DFT results

formula & symmetry & theory & calculated band gap [eV] \\
\hline
Y7Sc24NbO48 & R-3 & HSE06 & 1.6 \\